Simulation summary

compound  symmetry  system  theory  result
arsenic(III) telluride (As2Te3)  -  two-dimensional crystal, uniaxial strain εxx = +1.5%, x ∥ shortest lattice vector  PET-MAD-S 1.6+D3(BJ) (machine-learned potential)  elastic strain energy 0.900 meV/atom; uniaxial stress (tension positive) 0.464 N/m
Pd1 Rh1  R-3m  biaxially strained by +0.75% in the (0001) plane  PET-MAD-S 1.6 (machine-learned potential)  elastic strain energy 2.038 meV/atom; mean in-plane stress σ∥ (positive = tensile) 2.992 GPa
BaCaNb2O6  P4/mmm  +2.25% uniaxial strain along [100], other dimensions held  PET-MAD-S 1.6 (machine-learned potential)  elastic strain energy 6.638 meV/atom; tension-positive uniaxial stress 6.860 GPa
Li2 N2 Sn1  P-3m1  uniaxial [0001] strain of +1.5%, laterally clamped  DFT (PBEsol)  elastic strain energy 1.109 meV/atom
Ge1 Hf1 N8 Si4  I-4  (001) plane strained biaxially by -4.5%, remaining dimensions unchanged  GFN1-xTB (tight binding)  elastic strain energy 60.89 meV/atom; mean in-plane stress σ∥ (positive = tensile) -20.98 GPa
Bi3 Ni4 Sb1  P-6m2  -1.5% strain applied along the [1-100] axis  PET-MAD-S 1.6 (machine-learned potential)  elastic strain energy 1.376 meV/atom; tension-positive uniaxial stress -1.627 GPa
Al1 Ga1 N1 P1  Pmm2  biaxially strained by -2% in the (001) plane  DFT (PBEsol)  elastic strain energy 6.782 meV/atom; mean in-plane stress σ∥ (positive = tensile) -3.537 GPa
ordered Sc0.5Al0.5N  P4/mmm  +2% strain applied along the [100] axis  DFT (PBEsol)  elastic strain energy 4.986 meV/atom; tension-positive uniaxial stress 8.368 GPa
InGaSe2  I222  +1% biaxial strain in the (001) plane  DFT (PBE)  elastic strain energy 0.846 meV/atom; mean in-plane stress σ∥ (positive = tensile) 0.554 GPa
BaSrTi2O6  P4/mmm  +2% uniaxial strain along [110], other dimensions held  DFT (PBE)  elastic strain energy 3.936 meV/atom; tension-positive uniaxial stress 5.246 GPa
CuAu-ordered GaAs0.5Sb0.5  -  (001) plane strained biaxially by +3%, remaining dimensions unchanged  PBE+D3(BJ)  elastic strain energy 17.79 meV/atom; mean in-plane stress σ∥ (positive = tensile) 3.389 GPa
La3 N3 O4 Ti2  I-4m2  +2% strain applied along the [110] axis  MACE-MPA-0 (machine-learned potential)  elastic strain energy 3.820 meV/atom; tension-positive uniaxial stress 4.528 GPa
PdNiSi  P3m1  +1% uniaxial strain along [1-100]  SevenNet-l3i5 (machine-learned potential)  elastic strain energy 0.224 meV/atom; tension-positive uniaxial stress 0.505 GPa
Cd5 S1 Se7 Zn3  R3m  biaxially strained by -3.6% in the (0001) plane  Stillinger-Weber (force field)  elastic strain energy 27.16 meV/atom; mean in-plane stress σ∥ (positive = tensile) -4.770 GPa
cubic perovskite strontium titanium oxide  -  biaxially strained by +1% in the (001) plane  DFT (r2SCAN)  elastic strain energy 2.624 meV/atom; mean in-plane stress σ∥ (positive = tensile) 3.767 GPa
ordered Mg0.75Zn0.25O  Pmmm  -1% strain applied along the [100] axis  WC  elastic strain energy 0.855 meV/atom; tension-positive uniaxial stress -3.010 GPa
La5 O9 Y1  P3m1  biaxially strained by +2.4% in the (0001) plane  DFT (PBE)  elastic strain energy 12.09 meV/atom; mean in-plane stress σ∥ (positive = tensile) 4.918 GPa
Fe1 Ni6 Pt1  Fm-3m  uniaxial [111] strain of -4.5%, laterally clamped  MACE-MPA-0 (machine-learned potential)  elastic strain energy 32.96 meV/atom; tension-positive uniaxial stress -21.21 GPa
NiAs-type molybdenum mononitride  P6_3/mmc  +1% strain applied along the [0001] axis  MACE-MPA-0 (machine-learned potential)  elastic strain energy 0.844 meV/atom; tension-positive uniaxial stress 2.660 GPa
GeSi5N8  Pm  +2.4% uniaxial strain along [001], other dimensions held  GFN1-xTB (tight binding)  elastic strain energy 6.217 meV/atom; tension-positive uniaxial stress 7.065 GPa
Cd3 Mg1 S2 Se2  Amm2  biaxially strained by -1.2% in the (010) plane  SevenNet-0 (machine-learned potential)  elastic strain energy 1.651 meV/atom; mean in-plane stress σ∥ (positive = tensile) -0.781 GPa
Cu2 In1 O4 Sc1  P2/m  biaxially strained by -0.5% in the (001) plane  DFT (PBE)  elastic strain energy 0.506 meV/atom; mean in-plane stress σ∥ (positive = tensile) -0.929 GPa
Ge1 Pt6 Si2  P31m  biaxially strained by +1.5% in the (0001) plane  PET-MAD-S 1.6 (machine-learned potential)  elastic strain energy 2.634 meV/atom; mean in-plane stress σ∥ (positive = tensile) 1.833 GPa
ordered Ga0.5Al0.5P  R3m  [0001]–[1-100] shear strain: +2.4%  PET-OMat-S (machine-learned potential)  elastic strain energy 1.455 meV/atom; shear stress component 0.907 GPa
Ag2 Li1  P-62m  -1.2% strain applied along the [1-100] axis  DFT (PBE)  elastic strain energy 0.592 meV/atom; tension-positive uniaxial stress -0.755 GPa
Ge3Si  R3m  -2% biaxial strain in the (10-10) plane  Tersoff (force field)  elastic strain energy 10.21 meV/atom; mean in-plane stress σ∥ (positive = tensile) -3.862 GPa
Al2 Ni1 Zn1  P2_1/m  (010) plane strained biaxially by +2%, remaining dimensions unchanged  PET-OMat-S (machine-learned potential)  elastic strain energy 8.883 meV/atom; mean in-plane stress σ∥ (positive = tensile) 4.769 GPa
Ni3Cd3Te4  Pm  -1.6% biaxial strain in the (010) plane  PET-OMat-S (machine-learned potential)  elastic strain energy 2.402 meV/atom; mean in-plane stress σ∥ (positive = tensile) -1.021 GPa
cubic perovskite SrNbO3  Pm-3m  +2.4% strain applied along the [111] axis  DFT (PBEsol)  elastic strain energy 3.426 meV/atom; tension-positive uniaxial stress 3.728 GPa
Mg3 S3 Se1 Zn1  Pmm2  biaxially strained by -2% in the (001) plane  WC  elastic strain energy 3.124 meV/atom; mean in-plane stress σ∥ (positive = tensile) -1.129 GPa
Mo1 S1 Te1  R3m  +2% strain applied along the [1-100] axis  PET-OMat-S+D3(BJ) (machine-learned potential)  elastic strain energy 4.050 meV/atom; tension-positive uniaxial stress 3.308 GPa
ordered W0.125Mo0.875N  P2/m  biaxially strained by -0.5% in the (100) plane  SevenNet-0 (machine-learned potential)  elastic strain energy 0.871 meV/atom; mean in-plane stress σ∥ (positive = tensile) -2.762 GPa